Calculations on Rb2PtF6 (P-3m1) with DFT-r2SCAN yield an energy above hull of 0.0 meV/atom, a cohesive energy of 3.77 eV/atom, a density of 5.45 g/cm³ and a formation energy with spin-orbit coupling of -2.407 eV/atom.